Na6PbO5 in I4mm, #107
functional: r2SCAN + SOC
spin-splitting energy ΔE (VB): 0.00 meV
spin-splitting energy ΔE (CB): 0.00 meV

double perovskite Ca2GaNbO6
functional: r2SCAN + SOC
spin-splitting energy ΔE (VB): 0.00 meV
valence-band spin-splitting coefficient α: 0.00 eV Å
spin-splitting energy ΔE (CB): 0.00 meV
SOC-induced spin-splitting parameter α (conduction band): 0.00 eV Å

Cs5H3At2 in C2/m, #12
functional: r2SCAN + SOC
spin-splitting energy ΔE (VB): 0.00 meV
valence-band spin-splitting coefficient α: 0.00 eV Å
spin-splitting energy ΔE (CB): 0.00 meV
SOC-induced spin-splitting parameter α (conduction band): 0.00 eV Å

GaNbF6 in P312, #149
functional: r2SCAN + SOC
spin-splitting energy ΔE (VB): 0.00 meV
spin-splitting energy ΔE (CB): 18 meV
SOC-induced spin-splitting parameter α (conduction band): 0.11 eV Å

MgGa2SnN4 in I-42m
functional: r2SCAN + SOC
spin-splitting energy ΔE (VB): 0.00 meV
spin-splitting energy ΔE (CB): 0.00 meV

Ca4LuO(BO3)3 in Cm
functional: r2SCAN + SOC
spin-splitting energy ΔE (VB): 2 meV
spin-splitting energy ΔE (CB): 0.00 meV

Na2PbP2O7 in P-1, #2
functional: r2SCAN + SOC
spin-splitting energy ΔE (VB): 0.00 meV
valence-band spin-splitting coefficient α: 0.00 eV Å
spin-splitting energy ΔE (CB): 0.00 meV
SOC-induced spin-splitting parameter α (conduction band): 0.00 eV Å

LaScTeO6 in P-31c, #163
functional: r2SCAN + SOC
spin-splitting energy ΔE (VB): 0.00 meV
valence-band spin-splitting coefficient α: 0.00 eV Å
spin-splitting energy ΔE (CB): 0.00 meV
SOC-induced spin-splitting parameter α (conduction band): 0.00 eV Å

Ag2PtBr6 in R-3, #148
functional: r2SCAN + SOC
spin-splitting energy ΔE (VB): 0.00 meV
valence-band spin-splitting coefficient α: 0.00 eV Å
spin-splitting energy ΔE (CB): 0.00 meV
SOC-induced spin-splitting parameter α (conduction band): 0.00 eV Å

Fr2HfTe3O12 in R-3m
functional: r2SCAN + SOC
spin-splitting energy ΔE (VB): 0.00 meV
valence-band spin-splitting coefficient α: 0.00 eV Å
spin-splitting energy ΔE (CB): 0.00 meV
SOC-induced spin-splitting parameter α (conduction band): 0.00 eV Å

Ca3Sn2O7 in Cmc2_1, #36
functional: r2SCAN + SOC
spin-splitting energy ΔE (VB): 1 meV
spin-splitting energy ΔE (CB): 0.00 meV

Rb2Sr2US6 in C2/m, #12
functional: r2SCAN + SOC
spin-splitting energy ΔE (VB): 0.00 meV
valence-band spin-splitting coefficient α: 0.00 eV Å
spin-splitting energy ΔE (CB): 0.00 meV
SOC-induced spin-splitting parameter α (conduction band): 0.00 eV Å

C15H13ClN2S in P-1
functional: r2SCAN + SOC
spin-splitting energy ΔE (VB): 0.00 meV
valence-band spin-splitting coefficient α: 0.00 eV Å
spin-splitting energy ΔE (CB): 0.00 meV
SOC-induced spin-splitting parameter α (conduction band): 0.00 eV Å

Ba3Sr3Sb2As4 in P-62m, #189
functional: r2SCAN + SOC
spin-splitting energy ΔE (VB): 0.00 meV
spin-splitting energy ΔE (CB): 0.00 meV

Cs2Se in Fdd2
functional: r2SCAN + SOC
spin-splitting energy ΔE (VB): 150 meV
spin-splitting energy ΔE (CB): 0.00 meV

ordered Zr0.5Ti0.5O2 in I4_1md, #109
functional: r2SCAN + SOC
spin-splitting energy ΔE (VB): 0.00 meV
spin-splitting energy ΔE (CB): 0.00 meV
SOC-induced spin-splitting parameter α (conduction band): 0.08 eV Å